## Cu substituting for Mo at the coincidence interface of tetragonal MoSi2(110) with β-Si3N4(0001), one solute atom per 0.53 nm², matched at 3:1 surface cells, rotated by 29.9°, Si3N4 strained by 3.1% and 2.8%
r2SCAN results
remark: not checked against measurements; an idealized interface, with no sites tried inside the Si3N4; the fracture surfaces are metastable; includes a transfer of charge that parted faces wouldn't have
free-surface segregation energy from a substitutional site in bulk MoSi2 (negative if bound) (solute on the Si3N4 fracture surface): -1.43 eV